crystal & space group & system & method & remark & highest phonon wavenumber at q = 0 (without LO–TO splitting) [cm^-1] \\
\hline
Al3PAs2 & I-4m2, No. 119 & - & SG4 & without LO-TO splitting & 424 \\
Ti2ZnAl3 & Cmmm, No. 65 & - & PET-OMat-S (machine-learned potential) & without LO-TO splitting & 335 \\
Hf2MoSi6 & C222, No. 21 & - & SevenNet-0 (machine-learned potential) & without LO-TO splitting & 371 \\
Sr3BiBr3 & Pm-3m, No. 221 & - & SG4 & without LO-TO splitting & 154 \\
Zn4S3Se & Pmn21 & - & DFT (PBEsol) & without LO-TO splitting & 330 \\
TiNiIrSn & I-4m2 & on the lattice of TiIrRhSn & r2SCAN meta-GGA & doubtful: differences from other cells or methods may come from unequal k-meshes, smearings or other settings; without LO-TO splitting & 251 \\
GeSbTe3 & P21/m, No. 11 & under 2 GPa pressure & rVV10 & without LO-TO splitting & 173 \\
SrB2HfO6 & R-3c & - & SevenNet-l3i5 (machine-learned potential) & without LO-TO splitting & 1204 \\
ordered Hf3Te0.5Se1.5 & Amm2, No. 38 & (001) in-plane biaxial strain of +1.5% & r²SCAN+D3(BJ) & without LO-TO splitting & 204 \\
Ba2LaTaO6 & R-3 & -1% biaxial strain in the (0001) plane & DFT (PBEsol) & without LO-TO splitting & 785 \\
Ti3NbAl4 & C2/m & - & DFT (PBEsol) & without LO-TO splitting & 338 \\
Ca2La4Pb2ON & I4/mmm, No. 139 & - & PET-OMat-S (machine-learned potential) & without LO-TO splitting & 325 \\
Pb2GeSi9 & P3m1 & - & r2SCAN meta-GGA & without LO-TO splitting & 468 \\
Mn2InP2 & Cmmm, No. 65 & - & PET-OMat-S (machine-learned potential) & not the ground state; without LO-TO splitting & 315 \\
Zr3ScCd4 & I4mm, No. 107 & lattice fixed to that of Zr3ScAu4 & r2SCAN meta-GGA & without LO-TO splitting & 246 \\
CaZrIr2 & P4/mmm & -1.5% biaxial strain in the (001) plane & HSE06 hybrid DFT & without LO-TO splitting & 267 \\